YBiOSe2 (P4/nmm) / r2SCAN+rVV10 / exfoliation energy 32.5 meV/Å² / energy of exfoliation 52 meV/atom / single-layer ionisation potential 5.21 eV / electron affinity (EA) of a single layer 4.05 eV